{"formula": "InCuZnMgS4", "sg": "I-4", "case": "+2.25% shear strain between [001] and [110]", "xc": "r²SCAN", "strain energy [meV/atom]": 1.302, "tangential stress [GPa]": 0.879}
{"formula": "titanium(IV) telluride", "sg": "Fd-3m", "xc": "vdW-DF2", "remark": "without LO-TO splitting", "maximum zone-center phonon frequency (no LO-TO splitting) [cm-1]": 215}
{"formula": "GaB4As3PSb", "sg": "P1", "case": "-1.6% uniaxial strain along [100]", "xc": "r²SCAN", "a [angstrom]": 4.942, "cell parameter along the b axis [angstrom]": 6.105, "c-axis lattice parameter [angstrom]": 6.119, "theoretical density [g/cm^3]": 5.257, "mean NN distance [angstrom]": 2.083, "shortest B nearest-neighbour distance [angstrom]": 1.982}
{"formula": "Cu2CaTe2", "sg": "P-3m1", "xc": "DD-r2SCANH", "calculated direct band gap [eV]": 2.063}
{"formula": "Li2IrSb", "sg": "F-43m", "xc": "r²SCAN", "DOS near EF (about ±0.2 eV) [states/eV per atom]": 0.435, "average band velocity magnitude at EF [10⁵ m/s]": 7.181, "direction-averaged Drude plasma frequency [eV]": 6.465, "direction-averaged ρλ [10⁻¹⁶ Ω m²]": 9.099}
{"formula": "Al4NSb3", "sg": "I-42m", "case": "+1.5% uniaxial strain along [110]", "xc": "HSE06", "calculated E_gap [eV]": 0.5}
{"formula": "ordered Hg0.25Mg0.75Se", "sg": "P-43m", "xc": "optB86b-vdW", "harmonic average of the effective mass of holes over crystal directions [m₀]": 0.360, "Hill-averaged shear modulus GH [GPa]": 14.50, "Young's modulus E in the Hill approximation [GPa]": 39.46, "stiffness matrix element C11 [GPa]": 57.90, "stiffness matrix element C12 [GPa]": 41.69}
{"formula": "GeHfO3", "sg": "R3m", "xc": "PET-MAD-S 1.6+D3(BJ) (machine-learned potential)", "bulk modulus B0 [GPa]": 137}
{"formula": "LaPd4Zn", "sg": "Cmmm", "case": "-1.5% biaxial strain in the (100) plane", "xc": "HISS", "lowest zone-center optical phonon frequency (negative if imaginary) [cm-1]": 53.09}
{"formula": "Ru3Rh2Ag", "sg": "P3m1", "xc": "HSE06", "DOS near EF (about ±0.2 eV) [states/eV per atom]": 0.781}
{"formula": "magnesium monoxide", "sg": "P3m1", "case": "on the lattice of ZnO", "xc": "QSGW", "calculated E_gap [eV]": 7.7, "experimental value": "unstrained MgO (Fm-3m): band gap = 7.6 eV"}
{"formula": "Pt3FeB2", "sg": "Fmm2", "xc": "r²SCAN", "remark": "without LO-TO splitting", "maximum zone-center phonon frequency (no LO-TO splitting) [cm-1]": 381}